Computed values

Calculations on BaPdTe2 (space group Cmcm) with HSE yield a calculated E_gap of 0.18 eV.
With r²SCAN, we obtain for BiBO3 (space group R-3c) a magnetization M of 0.00 μB per atom.